Simulation summary

r2SCAN+rVV10 run on trigonal Bi2 In1 K3 S6 (P-3m1, No. 164) finished: net magnetic moment μ = 0.00 μ_B/atom
r2SCAN run on Ga4V2O11 (P21/c) finished: net magnetic moment μ = 0.00 μ_B/atom
r2SCAN run on MgSi4C4 (R-3m) finished: net magnetic moment μ = 0.00 μ_B/atom
r2SCAN run on hexagonal Au2 Hg3 La1 (P6/mmm, No. 191) finished: net magnetic moment μ = 0.00 μ_B/atom